Relaxed structures from a DFT study of V on Si's site at the Si core of the Frank partial of vacancy type in SiC (P63mc)

They can include metastable forms and reference structures, such as a clean host or a free molecule. Learned potentials proposed many of the starting structures, and made any amorphous part.

The defect in the dipole's cell (C360Si359V, net moment 1 μB), relaxed in r2SCAN:
720
Lattice="15.9459 -19.0004 0.0069 16.0182 19.0004 0.1043 0 0 12.3107" pbc="T T T"
C 15.931 -9.075 0.031
Si 19.463 -8.438 0.046
C 19.46 -6.551 0.063
C 14.192 -6.488 0.051
Si 15.977 -5.931 0.069
Si 21.215 -5.871 0.073
C 16.03 -4.06 0.106
C 21.253 -4.007 0.096
C 10.709 -3.706 0.068
Si 17.794 -3.44 0.112
Si 12.549 -3.335 0.105
C 8.989 2.866 0.121
Si 21.25 3.989 0.147
C 10.688 5.609 0.118
Si 7.117 5.749 0.068
C 16.012 5.93 0.124
C 21.277 5.85 0.106
Si 12.458 6.377 0.12
Si 17.772 6.571 0.116
C 7.125 7.661 0.066
C 12.467 8.256 0.097
C 17.769 8.464 0.091
Si 10.659 8.686 0.086
Si 15.993 9.079 0.091
C 10.664 10.569 0.065
C 17.874 -1.567 0.151
C 12.692 -1.509 0.188
Si 10.982 -0.868 0.237
Si 16.134 -0.936 0.162
Si 21.363 -0.922 0.152
C 16.128 0.93 0.195
Si 19.543 1.548 0.224
Si 14.392 1.551 0.209
C 14.296 3.411 0.164
C 19.495 3.419 0.157
Si 10.734 3.748 0.156
Si 16.034 4.056 0.154
C 11.044 0.92 0.296
C 21.28 0.91 0.305
Si 9.224 1.026 0.399
Si 6.355 0.232 1.223
C 4.492 -0.356 1.344
C 25.258 0.456 1.343
C 7.998 -3.315 1.406
C 2.629 -2.9 1.442
Si 4.457 -2.304 1.416
Si 0.789 0.324 1.423
C 16.782 -16.753 1.468
C 18.616 -14.202 1.519
C 13.231 -14.038 1.499
Si 15.03 -13.489 1.512
Si 20.404 -13.52 1.548
C 15.039 -11.57 1.543
C 9.73 -11.098 1.518
Si 13.284 -10.822 1.536
C 7.944 -8.385 1.501
Si 11.512 -8.146 1.539
C 6.165 -5.672 1.476
Si 7.97 -5.221 1.462
Si 24.233 -1.116 1.536
C 30.893 -0.305 1.535
Si 27.186 0.53 1.476
C 6.349 2.287 1.479
Si 2.663 2.877 1.468
C 20.398 -11.592 1.575
Si 18.604 -10.998 1.562
C 18.593 -9.099 1.582
C 13.263 -8.93 1.555
C 23.912 -8.704 1.603
Si 16.824 -8.458 1.578
Si 22.074 -8.323 1.598
C 16.837 -6.569 1.605
C 21.991 -6.491 1.621
C 11.517 -6.263 1.557
Si 18.603 -5.942 1.616
Si 13.337 -5.831 1.592
V 23.875 -5.849 1.585
C 18.646 -4.068 1.644
C 13.397 -3.982 1.639
C 23.888 -3.911 1.586
Si 20.398 -3.411 1.642
Si 9.817 -3.009 1.61
Si 25.522 -2.978 1.591
C 29.113 -2.931 1.565
C 27.365 2.52 1.561
Si 29.186 3.026 1.573
Si 8.038 3.309 1.633
Si 23.878 3.799 1.576
C 8.028 5.221 1.619
C 23.932 5.646 1.588
Si 25.753 6.004 1.6
Si 9.773 6.102 1.647
Si 20.416 6.508 1.643
C 9.79 7.992 1.628
Si 7.977 8.39 1.606
C 15.124 8.423 1.634
C 20.418 8.391 1.621
Si 23.994 8.725 1.608
Si 13.33 8.943 1.631
Si 18.656 9.078 1.625
C 13.321 10.843 1.607
C 18.643 10.977 1.606
Si 11.513 11.303 1.602
Si 22.202 11.417 1.602
Si 16.86 11.634 1.603
C 11.5 13.218 1.589
C 16.844 13.556 1.582
Si 13.224 14.09 1.58
Si 18.641 14.175 1.575
Si 14.975 16.756 1.553
Si 15.182 -3.418 1.651
C 15.278 -1.554 1.699
C 20.492 -1.55 1.683
Si 13.551 -0.915 1.725
Si 18.733 -0.94 1.695
Si 16.962 1.561 1.733
C 11.68 3.323 1.706
C 16.898 3.438 1.697
C 22.093 3.357 1.69
Si 13.412 3.991 1.697
Si 18.644 4.054 1.692
C 13.372 5.842 1.663
C 18.642 5.93 1.659
Si 15.126 6.537 1.659
C 9.951 -1.178 1.805
C 13.57 0.927 1.758
C 18.699 0.925 1.753
Si 11.83 1.508 1.809
Si 22.17 1.51 1.882
C 8.765 -0.067 2.047
C 7.282 -0.557 2.611
Si 24.479 1.272 2.828
Si 7.18 -2.508 2.9
Si 3.566 0.306 2.916
C 14.04 -16.692 3.003
Si 15.872 -16.098 3.012
C 15.912 -14.173 3.046
Si 12.38 -13.297 3.043
Si 8.846 -7.847 3.04
C 8.832 -5.947 3.018
Si 5.314 -4.946 3.006
C 5.346 -3.002 2.966
C 1.718 -0.324 2.952
C 28.061 -0.269 3.039
C 3.586 2.238 2.999
Si 5.404 2.909 3.027
Si 17.711 -13.557 3.062
C 17.714 -11.639 3.094
C 12.382 -11.384 3.07
Si 15.939 -10.97 3.088
Si 21.257 -10.892 3.127
Si 10.636 -10.568 3.06
C 15.931 -9.075 3.11
C 21.239 -9.012 3.141
C 10.598 -8.676 3.071
Si 14.175 -8.366 3.102
Si 19.462 -8.438 3.133
C 14.191 -6.488 3.129
Si 15.977 -5.931 3.148
Si 10.66 -5.57 3.095
Si 26.538 -5.26 3.145
C 10.709 -3.706 3.145
Si 23.001 -3.354 3.128
C 26.504 -3.334 3.133
Si 28.165 -2.33 3.102
C 23.16 -1.444 3.103
Si 29.961 0.356 3.071
C 24.698 3.091 3.093
Si 26.543 3.324 3.11
C 5.382 4.872 3.08
C 26.6 5.247 3.135
Si 7.117 5.749 3.144
Si 23.075 6.33 3.139
C 7.125 7.66 3.142
C 23.077 8.205 3.145
C 10.668 10.562 3.141
C 21.305 10.848 3.143
C 15.976 10.982 3.146
Si 14.177 11.553 3.142
Si 19.539 11.587 3.141
C 14.152 13.495 3.122
C 19.53 13.508 3.118
Si 15.933 14.189 3.117
C 15.905 16.118 3.095
Si 17.729 16.752 3.083
Si 24.807 -8.034 3.164
C 19.454 -6.552 3.165
C 24.853 -6.173 3.237
Si 21.208 -5.871 3.163
C 16.029 -4.06 3.184
C 21.252 -4.007 3.173
Si 17.794 -3.44 3.189
Si 12.549 -3.335 3.182
C 17.874 -1.567 3.229
Si 16.134 -0.936 3.24
Si 21.364 -0.925 3.226
C 8.989 2.866 3.198
C 14.295 3.41 3.241
C 19.495 3.418 3.235
Si 10.734 3.748 3.232
Si 21.25 3.989 3.225
Si 16.034 4.056 3.232
C 10.688 5.608 3.193
C 16.011 5.93 3.201
C 21.277 5.85 3.184
Si 12.458 6.376 3.197
Si 17.772 6.571 3.193
C 12.469 8.254 3.174
C 17.769 8.463 3.168
Si 10.661 8.683 3.165
Si 21.322 8.957 3.156
Si 15.993 9.079 3.169
C 12.692 -1.509 3.266
Si 10.982 -0.868 3.314
C 16.128 0.93 3.272
Si 19.544 1.546 3.301
Si 14.392 1.551 3.286
C 11.044 0.92 3.373
C 21.282 0.907 3.383
Si 9.224 1.026 3.477
Si 6.355 0.232 4.3
C 4.492 -0.356 4.421
C 25.256 0.457 4.42
C 16.781 -16.753 4.545
Si 7.97 -5.221 4.539
C 7.999 -3.315 4.484
C 2.629 -2.9 4.52
Si 4.458 -2.304 4.494
Si 0.789 0.324 4.501
Si 2.663 2.877 4.546
C 18.615 -14.202 4.597
C 13.231 -14.038 4.577
Si 15.029 -13.489 4.59
Si 20.404 -13.521 4.627
C 15.039 -11.571 4.62
C 9.73 -11.098 4.595
Si 18.603 -11 4.642
Si 13.284 -10.822 4.614
C 13.262 -8.93 4.633
C 7.944 -8.385 4.578
Si 11.512 -8.146 4.616
C 11.517 -6.263 4.634
C 6.165 -5.672 4.553
C 29.116 -2.932 4.645
Si 24.227 -1.11 4.612
C 30.893 -0.305 4.613
Si 27.184 0.53 4.554
C 6.349 2.286 4.557
C 27.364 2.52 4.638
Si 14.975 16.756 4.631
C 20.397 -11.595 4.656
C 18.59 -9.101 4.663
C 23.921 -8.749 4.684
Si 16.823 -8.458 4.658
Si 22.113 -8.308 4.676
C 16.832 -6.569 4.687
C 22.111 -6.44 4.694
Si 18.595 -5.939 4.7
Si 13.336 -5.831 4.67
Si 23.861 -5.705 4.709
C 18.644 -4.065 4.722
C 13.397 -3.982 4.717
C 23.842 -3.889 4.684
Si 15.182 -3.418 4.728
Si 20.396 -3.407 4.72
Si 9.817 -3.009 4.688
Si 25.499 -2.978 4.672
Si 29.186 3.026 4.651
Si 8.038 3.309 4.71
Si 23.878 3.799 4.654
C 8.028 5.22 4.696
C 23.933 5.646 4.665
C 13.372 5.842 4.741
C 18.642 5.931 4.736
Si 25.753 6.004 4.678
Si 9.777 6.099 4.725
Si 15.127 6.536 4.736
Si 20.416 6.508 4.721
C 9.796 7.983 4.706
Si 7.98 8.374 4.686
C 15.124 8.423 4.712
C 20.418 8.391 4.699
Si 23.994 8.725 4.685
Si 13.331 8.942 4.709
Si 18.656 9.078 4.703
C 13.322 10.841 4.686
C 18.643 10.977 4.683
Si 11.515 11.302 4.68
Si 22.203 11.417 4.679
Si 16.86 11.634 4.681
C 11.514 13.218 4.674
C 16.845 13.556 4.659
Si 13.228 14.09 4.662
Si 18.641 14.175 4.653
C 15.278 -1.553 4.777
C 20.492 -1.547 4.761
Si 13.551 -0.914 4.803
Si 18.733 -0.939 4.772
C 13.57 0.928 4.835
C 18.698 0.926 4.83
Si 16.961 1.561 4.81
C 11.68 3.323 4.783
C 16.897 3.438 4.774
C 22.093 3.357 4.768
Si 13.411 3.99 4.775
Si 18.643 4.054 4.769
C 9.951 -1.178 4.882
Si 11.83 1.508 4.886
Si 22.169 1.512 4.961
C 8.765 -0.067 5.124
C 7.282 -0.557 5.688
Si 24.477 1.273 5.907
C 5.346 -3.002 6.044
Si 7.181 -2.508 5.977
C 1.718 -0.324 6.03
Si 3.566 0.306 5.994
C 14.039 -16.692 6.081
Si 15.872 -16.098 6.09
C 15.911 -14.174 6.124
Si 17.71 -13.558 6.14
Si 12.38 -13.297 6.121
C 12.382 -11.384 6.148
Si 10.636 -10.568 6.137
C 10.598 -8.676 6.148
Si 8.846 -7.847 6.117
C 8.831 -5.947 6.096
Si 5.314 -4.946 6.084
C 28.059 -0.27 6.116
Si 29.96 0.356 6.149
C 3.586 2.237 6.076
Si 5.404 2.908 6.104
C 17.713 -11.639 6.172
Si 15.939 -10.971 6.166
Si 21.261 -10.887 6.201
C 15.93 -9.075 6.188
C 21.248 -8.999 6.21
Si 14.174 -8.366 6.18
Si 19.468 -8.437 6.206
Si 24.797 -8.039 6.224
C 14.189 -6.488 6.208
C 19.474 -6.549 6.231
C 24.8 -6.169 6.234
Si 15.974 -5.93 6.227
Si 21.228 -5.868 6.234
Si 10.659 -5.569 6.173
Si 26.525 -5.268 6.214
C 10.709 -3.705 6.223
Si 22.986 -3.311 6.215
C 26.495 -3.338 6.206
Si 28.16 -2.333 6.177
C 23.154 -1.417 6.186
C 24.698 3.092 6.171
Si 26.543 3.325 6.188
C 5.382 4.87 6.158
C 26.6 5.248 6.212
Si 7.116 5.746 6.222
Si 23.075 6.33 6.216
C 7.125 7.653 6.221
C 23.077 8.205 6.223
C 17.77 8.463 6.246
Si 10.66 8.683 6.242
Si 21.322 8.957 6.233
Si 15.993 9.078 6.246
C 10.663 10.565 6.22
C 21.305 10.848 6.221
C 15.977 10.981 6.224
Si 14.178 11.553 6.22
Si 19.54 11.587 6.218
C 14.156 13.495 6.201
C 19.531 13.508 6.196
Si 15.935 14.189 6.195
C 15.906 16.118 6.173
Si 17.73 16.751 6.161
C 16.028 -4.059 6.262
C 21.25 -4.001 6.251
Si 17.793 -3.438 6.267
Si 12.548 -3.335 6.26
C 17.874 -1.565 6.307
C 12.692 -1.509 6.343
Si 16.134 -0.935 6.317
Si 21.357 -0.914 6.306
C 16.127 0.93 6.35
C 8.989 2.866 6.275
C 14.295 3.411 6.319
C 19.493 3.421 6.313
Si 10.735 3.747 6.31
Si 21.25 3.989 6.302
Si 16.034 4.056 6.309
C 10.689 5.606 6.272
C 16.011 5.93 6.279
C 21.277 5.851 6.262
Si 12.458 6.376 6.275
Si 17.772 6.571 6.271
C 12.468 8.254 6.252
Si 10.982 -0.868 6.392
Si 14.391 1.551 6.364
Si 19.54 1.551 6.379
C 11.044 0.92 6.451
C 21.276 0.916 6.46
Si 9.224 1.025 6.554
Si 6.355 0.232 7.378
C 4.493 -0.356 7.499
C 25.258 0.461 7.499
C 16.781 -16.753 7.623
C 6.165 -5.672 7.631
Si 7.97 -5.221 7.617
C 7.999 -3.315 7.561
C 2.63 -2.9 7.598
Si 4.458 -2.304 7.572
Si 0.789 0.324 7.578
Si 27.185 0.531 7.632
C 6.349 2.285 7.635
Si 2.663 2.877 7.623
C 18.616 -14.202 7.675
C 13.231 -14.038 7.655
Si 15.029 -13.489 7.668
Si 20.404 -13.52 7.703
C 15.038 -11.571 7.698
C 20.398 -11.59 7.73
C 9.73 -11.097 7.673
Si 18.604 -10.998 7.718
Si 13.283 -10.822 7.691
C 18.593 -9.099 7.738
C 13.262 -8.93 7.71
Si 16.825 -8.458 7.733
C 7.944 -8.385 7.656
Si 11.511 -8.146 7.694
C 11.516 -6.263 7.712
Si 13.335 -5.831 7.748
Si 25.496 -2.975 7.746
C 29.113 -2.933 7.72
Si 24.227 -1.102 7.692
C 30.893 -0.306 7.69
C 27.365 2.521 7.716
Si 29.186 3.026 7.729
Si 23.878 3.8 7.731
C 23.933 5.647 7.743
C 11.503 13.215 7.742
C 16.847 13.556 7.737
Si 13.224 14.088 7.734
Si 18.642 14.175 7.73
Si 14.974 16.755 7.708
C 23.922 -8.749 7.757
Si 22.115 -8.307 7.752
C 16.838 -6.568 7.761
C 22.114 -6.438 7.768
Si 18.604 -5.938 7.771
Si 23.861 -5.707 7.754
C 18.643 -4.065 7.799
C 13.396 -3.982 7.795
C 23.84 -3.886 7.751
Si 15.181 -3.417 7.806
Si 20.393 -3.405 7.798
Si 9.817 -3.009 7.766
C 20.49 -1.545 7.839
Si 18.731 -0.937 7.85
Si 8.038 3.308 7.788
C 22.093 3.359 7.845
Si 18.643 4.055 7.847
C 8.029 5.219 7.774
C 13.372 5.842 7.819
C 18.642 5.931 7.814
Si 25.754 6.004 7.756
Si 9.777 6.098 7.803
Si 15.127 6.536 7.814
Si 20.416 6.508 7.799
C 9.796 7.983 7.784
Si 7.98 8.373 7.762
C 15.124 8.423 7.79
C 20.419 8.391 7.777
Si 23.994 8.725 7.763
Si 13.33 8.942 7.787
Si 18.657 9.077 7.78
C 13.321 10.842 7.763
C 18.644 10.976 7.761
Si 11.513 11.3 7.756
Si 22.203 11.417 7.757
Si 16.861 11.634 7.758
C 15.278 -1.553 7.854
Si 13.551 -0.914 7.88
C 13.57 0.928 7.913
C 18.697 0.927 7.908
Si 16.96 1.562 7.888
C 11.68 3.323 7.862
C 16.897 3.439 7.852
Si 13.411 3.991 7.853
C 9.951 -1.177 7.96
Si 11.83 1.508 7.964
Si 22.168 1.514 8.038
C 8.765 -0.067 8.202
C 7.282 -0.557 8.766
Si 24.478 1.274 8.986
C 5.346 -3.001 9.122
Si 7.181 -2.508 9.055
C 1.719 -0.324 9.107
Si 3.566 0.306 9.071
C 14.04 -16.692 9.158
Si 15.872 -16.098 9.168
C 15.911 -14.173 9.202
Si 17.71 -13.558 9.217
Si 12.381 -13.297 9.199
C 17.713 -11.639 9.248
C 12.382 -11.383 9.226
Si 15.939 -10.97 9.242
Si 10.636 -10.568 9.215
C 10.598 -8.676 9.226
Si 8.846 -7.847 9.195
C 8.831 -5.947 9.174
Si 5.314 -4.946 9.162
C 28.06 -0.269 9.193
Si 29.961 0.356 9.226
C 3.586 2.237 9.154
Si 5.404 2.908 9.182
C 24.698 3.092 9.249
C 5.382 4.87 9.235
C 15.907 16.118 9.249
Si 17.73 16.752 9.238
Si 21.261 -10.887 9.277
C 15.93 -9.075 9.264
C 21.248 -8.999 9.285
Si 14.174 -8.366 9.256
Si 19.468 -8.437 9.282
Si 24.798 -8.037 9.291
C 14.19 -6.488 9.283
C 19.475 -6.548 9.305
C 24.803 -6.168 9.273
Si 15.975 -5.93 9.301
Si 21.23 -5.867 9.308
Si 10.659 -5.569 9.251
Si 26.528 -5.266 9.285
C 16.029 -4.059 9.339
C 21.251 -4.001 9.328
C 10.709 -3.705 9.301
Si 17.793 -3.438 9.344
Si 12.548 -3.335 9.338
Si 22.987 -3.311 9.287
C 26.495 -3.337 9.28
Si 28.161 -2.333 9.253
C 23.154 -1.417 9.263
Si 26.543 3.325 9.266
C 26.6 5.248 9.29
Si 7.116 5.747 9.3
C 21.277 5.851 9.34
Si 23.075 6.33 9.294
Si 17.772 6.571 9.349
C 7.125 7.654 9.298
C 23.077 8.205 9.301
C 12.468 8.255 9.33
C 17.77 8.463 9.324
Si 10.66 8.684 9.32
Si 21.322 8.957 9.311
Si 15.993 9.078 9.324
C 10.663 10.566 9.298
C 21.305 10.848 9.298
C 15.977 10.981 9.302
Si 14.179 11.553 9.297
Si 19.54 11.587 9.296
C 14.158 13.495 9.273
C 19.53 13.508 9.274
Si 15.936 14.189 9.27
C 17.873 -1.565 9.384
C 12.692 -1.509 9.421
Si 16.134 -0.935 9.395
Si 21.358 -0.914 9.384
C 16.127 0.93 9.428
Si 14.391 1.551 9.442
C 8.989 2.866 9.354
C 14.295 3.411 9.397
C 19.494 3.421 9.39
Si 10.734 3.747 9.388
Si 21.25 3.989 9.38
Si 16.034 4.057 9.387
C 10.689 5.606 9.35
C 16.011 5.93 9.357
Si 12.458 6.376 9.353
Si 10.982 -0.868 9.47
C 11.044 0.92 9.529
C 21.276 0.915 9.538
Si 19.54 1.551 9.457
Si 9.224 1.025 9.632
Si 6.355 0.232 10.456
C 7.999 -3.315 10.639
Si 4.458 -2.304 10.649
C 4.492 -0.356 10.577
C 25.259 0.458 10.577
C 16.782 -16.753 10.7
C 13.231 -14.038 10.732
Si 15.03 -13.489 10.745
C 7.944 -8.385 10.734
C 6.165 -5.672 10.709
Si 7.97 -5.221 10.695
C 2.629 -2.9 10.675
Si 0.789 0.324 10.656
Si 27.186 0.531 10.709
C 6.349 2.286 10.712
Si 2.663 2.877 10.701
C 18.615 -14.202 10.752
Si 20.404 -13.521 10.78
C 15.039 -11.571 10.775
C 20.397 -11.594 10.805
C 9.73 -11.098 10.751
Si 18.603 -10.999 10.794
Si 13.284 -10.822 10.769
C 18.591 -9.1 10.812
C 13.262 -8.93 10.788
C 23.922 -8.744 10.831
Si 16.823 -8.458 10.809
Si 22.112 -8.308 10.829
Si 11.511 -8.146 10.772
C 16.834 -6.569 10.835
C 22.115 -6.44 10.844
C 11.517 -6.263 10.79
Si 18.598 -5.938 10.843
Si 13.336 -5.831 10.825
Si 23.864 -5.704 10.797
C 23.843 -3.888 10.819
Si 9.817 -3.009 10.843
Si 25.5 -2.976 10.821
C 29.116 -2.931 10.795
Si 24.227 -1.107 10.772
C 30.894 -0.305 10.768
C 27.365 2.521 10.794
Si 29.186 3.026 10.806
Si 23.878 3.799 10.81
C 23.933 5.646 10.821
Si 25.753 6.004 10.833
Si 7.981 8.376 10.838
Si 23.994 8.725 10.841
C 13.322 10.842 10.84
C 18.643 10.977 10.839
Si 11.516 11.305 10.832
Si 22.202 11.417 10.835
Si 16.86 11.634 10.836
C 11.52 13.22 10.809
C 16.845 13.556 10.815
Si 13.231 14.091 10.806
Si 18.641 14.175 10.808
Si 14.976 16.756 10.784
C 18.644 -4.065 10.876
C 13.397 -3.982 10.872
Si 15.182 -3.418 10.884
Si 20.396 -3.407 10.876
C 15.278 -1.553 10.932
C 20.492 -1.546 10.917
Si 18.733 -0.939 10.928
Si 8.038 3.309 10.866
C 11.68 3.323 10.94
C 16.897 3.438 10.93
C 22.093 3.358 10.923
Si 13.411 3.991 10.931
Si 18.643 4.055 10.925
C 8.028 5.221 10.852
C 13.372 5.843 10.897
C 18.642 5.931 10.892
Si 9.777 6.099 10.88
Si 15.127 6.537 10.892
Si 20.416 6.508 10.876
C 9.796 7.984 10.862
C 15.124 8.423 10.868
C 20.418 8.391 10.854
Si 13.33 8.942 10.864
Si 18.656 9.078 10.858
C 9.951 -1.177 11.038
Si 13.551 -0.914 10.958
C 13.57 0.928 10.991
C 18.698 0.926 10.986
Si 11.83 1.508 11.042
Si 16.961 1.561 10.966
Si 22.168 1.512 11.115
C 8.765 -0.067 11.28
C 7.282 -0.557 11.844
Si 7.181 -2.508 12.133
Si 3.566 0.306 12.149
Si 24.479 1.272 12.063
C 14.04 -16.691 12.236
Si 15.872 -16.098 12.245
Si 5.314 -4.946 12.24
C 5.346 -3.001 12.199
C 1.718 -0.324 12.185
C 3.586 2.238 12.232
C 15.912 -14.173 12.279
Si 17.711 -13.557 12.295
Si 12.381 -13.297 12.276
C 17.714 -11.638 12.326
C 12.382 -11.383 12.303
Si 15.939 -10.97 12.32
Si 10.636 -10.568 12.293
C 10.598 -8.676 12.304
Si 14.175 -8.366 12.334
Si 8.846 -7.847 12.273
C 24.867 -6.155 12.269
C 8.832 -5.947 12.251
Si 10.66 -5.57 12.328
Si 28.166 -2.329 12.329
C 23.159 -1.435 12.343
C 28.062 -0.269 12.27
Si 29.961 0.357 12.304
Si 5.404 2.909 12.259
C 24.698 3.091 12.327
Si 26.543 3.325 12.343
C 5.382 4.872 12.313
Si 15.933 14.189 12.35
C 15.906 16.118 12.327
Si 17.729 16.752 12.316
Si 21.257 -10.892 12.351
C 21.24 -9.011 12.354
Si 24.801 -8.031 12.357
Si 26.551 -5.256 12.351
Si 22.998 -3.343 12.37
C 26.505 -3.333 12.354
C 26.6 5.247 12.368
Si 23.075 6.33 12.372
C 23.077 8.205 12.378
Si 21.322 8.957 12.389
C 21.305 10.848 12.376
C 15.976 10.982 12.379
Si 14.177 11.554 12.374
Si 19.539 11.588 12.374
C 14.152 13.496 12.354
C 19.53 13.508 12.352
